Computed values

HSE06 run on ZnMoPoO6 (P21212) finished: computed E_g^dir = 4.20 eV, computed E_g^SOC = 3.91 eV, computed minimum direct band gap with spin-orbit coupling = 4.05 eV